First-principles data

Task: estimate the r2SCAN+rVV10 result for Sc6As4SeS in C2 (remark: doubtful: it includes the strain energy of another functional's geometry).
Answer: energy of mixing ΔE_mix (reference states: Sc3As2Se and Sc3As2S, both in space group C2/c) 0.836 meV per atom